With PBEsol on r²SCAN+rVV10 geometries, we obtain for a freestanding AlN thin film with (10-10) orientation and 6 cation layers derived from the wurtzite structure (P63mc) (2×1 lateral supercell (A = 31 Å²), top and bottom surfaces each carrying 1 NH3) (remark: not checked against measurements; sensitive to the arrangement of H) a magnitude of the difference between its faces' vacuum levels of 0.00 eV.
With ωB97M-V//ωB97X-D3(BJ), we obtain for the gas-phase dissociative ionization e⁻ + BCl2(OtBu) → BCl2⁺ + OtBu + 2 e⁻ (remark: not checked against measurements) a thermochemical threshold energy at 0 K of 13.09 eV.
Calculations on gaseous Al(vinyl)3 (name: trivinylaluminium) with binary-encounter-Bethe (BEB) theory on Hartree-Fock orbitals with an ωB97M-V threshold (remark: not checked against measurements) yield a total electron-impact ionization cross section at 10 eV of 0.0366 Å², a total electron-impact ionization cross section at 12 eV of 1.08 Å², a total electron-impact ionization cross section at 15 eV of 3.17 Å², a total electron-impact ionization cross section at 20 eV of 6.98 Å², a total electron-impact ionization cross section at 30 eV of 12.5 Å² and a total electron-impact ionization cross section at 50 eV of 16.8 Å².
With ωB97M-V//ωB97X-D3(BJ), we obtain for gaseous Nb(SH)4 (name: tetrakis(sulfanyl)niobium) (remark: a ground state's spin is unsure) a Nb 4d share of the extra electron's orbital in the relaxed anion of 72 %, a S 3p share of the extra electron's orbital in the relaxed anion of 19 %, a share of the extra electron's orbital in the relaxed anion that lies outside the free atoms' occupied shells of 5 % and a root-mean-square radius of the extra electron's orbital in the relaxed anion of 1.7 Å.
Calculations on SiClOC(CH3)(CHC(CH3)(O)) adsorbed on Ni/Si-terminated NiSi(010) (axes b < a < c) with RPBE//rev-vdW-DF2 (remark: the same calculation in rev-vdW-DF2 missed its lab check) yield a formation energy (against CH4(g), H2O(g), SiH4(g), HCl(g) and H2(g)) of 3.97 eV.
Calculations on the MoCl⁺ + NH2⁻ channel in the electron-impact ion-pair dissociation of gas-phase MoCl(NH2) with CCSD(T)//ωB97X-D3(BJ) (remark: not checked against measurements) yield a thermochemical threshold energy at 0 K of 10.86 eV.
Calculations on I replacing one Si atom at a depth of 3.5 Å in Ni-terminated δ-Ni2Si(100) (off-site relaxation of I, indices for a cell with b < a < c) with rev-vdW-DF2 (remark: this method missed its lab check on pure metals; the clean slab may be magnetic; a host atom moved far off its site) yield a substitution energy (I taken from gaseous HI minus ½ H2, Si returned to solid Si) of 3.40 eV.
With r2SCAN, we obtain for Te on O's site in α-quartz SiO2 [P3221] (in its lowest form at each charge) (remark: not checked against measurements) a relaxation volume (charge +1, Fermi level at the valence band top) of 37.3 Å³ and a relaxation volume (charge +1, Fermi level at the conduction band bottom) of 52.2 Å³.
Calculations on an unsupported 8-cation-layer (101) slab cleaved from ferroelectric o-HfO2 (Pca21) (polarization along c, fluorine substituted for oxygen 2:1 on both surfaces, 1 O replaced per surface per 36 Å² cell) with LDA on r²SCAN+rVV10 geometries (remark: not checked against measurements; includes the effect of the field from its faces' net charge; it may have no barrier to the lower form; only metastable) yield an excess energy per surface area (mean of both faces, relative to the crystal and free HF and H2O at 0 K) of 0.751 J/m², an energy relative to the bulk monoclinic (P21/c) phase and free HF and H2O at 0 K of 262.0 meV per cation and an energy change from the bare film (per O replaced by 2 F, taking up HF and giving off H2O, negative if favorable) of -3.304 eV.
Calculations on an In atom (bonded to 6 O; 2.95 Å from the defect) at an O vacancy holding two H (charge +2; as one H on metal and a hydroxyl; the missing O was bonded to 3 In and 1 Ga; nearest metals Ga at 1.9 Å, In at 2.3 Å, In at 2.4 Å, In at 2.6 Å and In at 3.5 Å) in low-density amorphous InGaZnO4 (5.53 g/cm³) with LAK on r²SCAN geometries (remark: such values missed their lab check, which had only other elements; a learned potential made the glass; includes a lasting rearrangement of the glass) yield a quadrupole coupling C_Q of ¹¹⁵In of -80 MHz.
With DD-PBE0 on HSE06 geometries, we obtain for a pair made of O at an interstitial site and Si-site Al in 4H-SiC (4H polytype, charge 0, spin 1/2, on the quasi-cubic site of Si, about Cs symmetry, nucleus: Al with 1 O at 1.86 Å and 4 C at 1.93 to 2.36 Å, part of the defect, 2.36 Å from the atom with the most spin) (remark: the isotropic part lacks core polarization) an isotropic ²⁷Al hyperfine coupling a of -7.85 MHz and an axial ²⁷Al hyperfine coupling b (A∥ = a + 2b) of 0.95 MHz.
With scalar-relativistic CCSD(T), we obtain for a single gas-phase pair of neutral N and Kr atoms (lowest state found, impact parameter b = 0, vs. Ecm) (remark: not checked against measurements) a distance of closest approach (at 1 eV) of 2.260 Å, a distance of closest approach (at 3 eV) of 1.822 Å, a distance of closest approach (at 10 eV) of 1.332 Å, a distance of closest approach (at 30 eV) of 1.086 Å, a distance of closest approach (at 100 eV) of 0.843 Å and a distance of closest approach (at 300 eV) of 0.616 Å.
With optB88-vdW//rev-vdW-DF2, we obtain for the conversion of adsorbed Al(CH3)3 and adsorbed TiBr4 into adsorbed Al(CH3)3Br and adsorbed TiBr3 on Al-terminated Al3Ti(110) (remark: the same calculation in rev-vdW-DF2 missed its lab check; the program warned about an electronic state) an activation barrier from the separately adsorbed reactants of 1.02 eV.
With PBEsol, we obtain for a 2-atom Rh cluster on bare Si0.5Ge0.5(100), with buckled dimers (p(2×2)) (lowest form found, including any reaction with the surface) (remark: the same calculation in r2SCAN+rVV10 missed its lab check; an atom lies within the surface; it reacts with the surface, and a lower structure may well be missing) an energy per atom relative to the bulk metal of 0.31 eV and a binding energy per atom against free atoms (positive if bound) of 6.37 eV.
With LC-ωPBE-D3(BJ)/SMD//B3LYP-D4 with no outer waters, we obtain for the complexation of aqueous As(OH)3 by C6H6O2 to form As(C6H4O2)(OH) plus 2 H2O (ligand, in any protonation state: catecholate) (remark: not checked against measurements, and ωB97M-V/SMD's mean absolute error on binding constants is 8.1 log units) a log10 of the equilibrium constant at 25 °C of 1.2.
With r2SCAN, we obtain for an O atom (bonded to 2 In and 2 Zn; 3.64 Å from the defect) at an O vacancy holding two H (charge +2; as one H on metal and a hydroxyl; the missing O was bonded to 3 In and 1 Zn; nearest metals Zn at 1.9 Å, In at 2.1 Å, In at 2.2 Å, In at 2.4 Å and In at 3.6 Å) in non-crystalline In–Ga–Zn oxide with [In]:[Ga]:[Zn] = 4:1:1 (remark: not checked against measurements; a learned potential made the glass; without the cell's charged background, about 0.2 eV higher per unit of positive charge; with the core hole its sign may differ) an initial-state O 1s binding-energy shift (relative to its element's mean in the defect-free film) of 0.04 eV and an initial-state O 1s binding-energy shift (relative to the same atom without the defect) of 0.21 eV.